DFT results

Calculations on a rhombohedral CoCuSn<sub>6</sub>(10-10) slab (R-3, rhombohedral) (7.0 Å film) with BEEF-vdW yield a density of states within about 0.2 eV of the Fermi level of 0.507 states/eV per atom.